formula, system, method, remark, shortest bond length Hf-O [Å], longest bond length Hf-O [Å], bond length Hf-O (to the adsorbate) [Å]
"HfO₂(001) (monoclinic, aminated, 3.8 bridging NH₂ + 3.8 bridging OH per nm²)", "surface Hf atom (bonded to 5 O, and to O of the adsorbate; 1.4 Å below the adsorbate-free surface's top heavy atom) beside reacted CoCp(CO)2 (turned into C7H7CoNO2 (with NH2 from the slab, on Hf)), coverage 0.95 per nm²", r2SCAN+rVV10, "the surface is metastable, as it has a lower form; other products may be lower", 1.97, 2.17, 2.20